Computed values

compound & case & functional & remark & transition level above valence band of amorphous Si3N4 (0/-1) [eV] \\
\hline
O vacancy near the interface of SiO2 on Si3N4 (model 2) & 3.2 Å from interface 1 in a-SiO₂, coordinated by 2 Si & r2SCAN & one site in one model; the same calculation in HSE06 missed its lab check & 3.33 \\